Calculated properties

DFT (r2SCAN) predicts that WTiP₂ (P3̄m1, no. 164) has an intensity reflection coefficient at 450 nm of 47 %, an intensity reflection coefficient at 550 nm of 53 %, an intensity reflection coefficient at 633 nm of 57 % and an intensity reflection coefficient at 650 nm of 58 %.
DFT (r2SCAN) predicts that Sn₂AgPt₉ (P4/mmm, no. 123) has an intensity reflection coefficient at 450 nm of 57 %, an intensity reflection coefficient at 550 nm of 66 %, an intensity reflection coefficient at 633 nm of 67 % and an intensity reflection coefficient at 650 nm of 67 %.
DFT (r2SCAN) predicts that BaNiAl4 (Cmcm) has an intensity reflection coefficient at 450 nm of 58 %, an intensity reflection coefficient at 550 nm of 61 %, an intensity reflection coefficient at 633 nm of 61 % and an intensity reflection coefficient at 650 nm of 61 %.
DFT (r2SCAN) gives Pt₈La₂Ge (Amm2, no. 38) an intensity reflection coefficient at 450 nm of 53 %, an intensity reflection coefficient at 550 nm of 58 %, an intensity reflection coefficient at 633 nm of 62 % and an intensity reflection coefficient at 650 nm of 62 %.
DFT (r2SCAN) predicts that TaNbSi2Sb2 (P4mm) has an intensity reflection coefficient at 450 nm of 55 %, an intensity reflection coefficient at 550 nm of 48 %, an intensity reflection coefficient at 633 nm of 47 % and an intensity reflection coefficient at 650 nm of 47 %.
DFT (r2SCAN) predicts that TaTiB₂ (Amm2, no. 38) has an intensity reflection coefficient at 450 nm of 42 %, an intensity reflection coefficient at 550 nm of 49 %, an intensity reflection coefficient at 633 nm of 50 % and an intensity reflection coefficient at 650 nm of 51 %.
DFT (r2SCAN) gives Pt₅PdSc₄ (C2/m, no. 12) an intensity reflection coefficient at 450 nm of 48 %, an intensity reflection coefficient at 550 nm of 53 %, an intensity reflection coefficient at 633 nm of 52 % and an intensity reflection coefficient at 650 nm of 52 %.
DFT (r2SCAN) predicts that Sn₂CuLa₈ (C2/m, no. 12) has an intensity reflection coefficient at 450 nm of 53 %, an intensity reflection coefficient at 550 nm of 57 %, an intensity reflection coefficient at 633 nm of 58 % and an intensity reflection coefficient at 650 nm of 59 %.
DFT (r2SCAN) gives Zn₉Cu₂Zr (I4₁/amd, no. 141) an intensity reflection coefficient at 450 nm of 55 %, an intensity reflection coefficient at 550 nm of 57 %, an intensity reflection coefficient at 633 nm of 59 % and an intensity reflection coefficient at 650 nm of 59 %.
DFT (r2SCAN) gives Au₉Pt₂Pd (P4/mmm, no. 123) an intensity reflection coefficient at 450 nm of 54 %, an intensity reflection coefficient at 550 nm of 52 %, an intensity reflection coefficient at 633 nm of 60 % and an intensity reflection coefficient at 650 nm of 62 %.
r²SCAN+rVV10 gives In3Sb (P63/mmc) an intensity reflection coefficient at 450 nm of 84 %, an intensity reflection coefficient at 550 nm of 83 %, an intensity reflection coefficient at 633 nm of 82 % and an intensity reflection coefficient at 650 nm of 82 %.
DFT (r2SCAN) predicts that YScPdPt (F-43m) has an intensity reflection coefficient at 450 nm of 33 %, an intensity reflection coefficient at 550 nm of 51 %, an intensity reflection coefficient at 633 nm of 56 % and an intensity reflection coefficient at 650 nm of 57 %.